Calculated properties

thermal ALD of CoSi2 on Si-terminated CoSi2(111) from CoCp(CO)2, then SiH2I2, doses: 10 Pa for 2 s then 100 Pa for 10 s, with 5 s purges | a mean-field microkinetic model on rev-vdW-DF2 (worse than guessing on published processes) (remark: this model missed its lab check; growth from the precursor alone may be false; the model has no sink for the precursor's carbon, so any that stays limits growth; some by-products' volatility is assumed; no growth of CoSi2, with solid C favoured; that may be false, as this functional puts deposition too far uphill) | net growth per cycle (GPC) of Co at 300 °C: 0.00 atoms/nm² | net growth per cycle (GPC) of Si at 300 °C: 0.00 atoms/nm² | net growth per cycle (GPC) of Co at 400 °C: 0.051 atoms/nm² | net growth per cycle (GPC) of Si at 400 °C: 0.10 atoms/nm²
two-step thermal ALD of Co on Co(0001), with a Co(CO)3(NO) dose followed by a 1,3-cyclohexadiene dose, doses: 10 Pa for 2 s then 100 Pa for 10 s, with 5 s purges, chd: 1,3-cyclohexadiene | a mean-field microkinetic model on optB88-vdW//rev-vdW-DF2 (worse than guessing on published processes) (remark: this model missed its lab check; the model has no sink for the precursor's carbon, so any that stays limits growth; saturation is unsure, as dense layers rebuild the surface; no growth of Co, with solid CoN (which is unstable to its elements at 300 °C, and so stands for an impure film) favoured; that may be false, as this functional puts deposition too far uphill) | net growth per cycle (GPC) of Co at 100 °C: 0.00 atoms/nm²